Computed values

cubic ordered In₀.₁₂₅Ga₀.₈₇₅Sb (F4̄3m, No. 216) / PET-OMat-S (machine-learned potential) / ΔE_mix vs. F4̄3m InSb and F4̄3m GaSb 8.760 meV atom⁻¹ / ν_VRH 0.228 / hardness (Vickers, empirical estimate) 4.003 GPa / polycrystalline longitudinal elastic wave velocity v_l 3.763 km/s / polycrystalline transverse sound velocity 2.235 km/s / Debye temperature (elastic) 235.0 K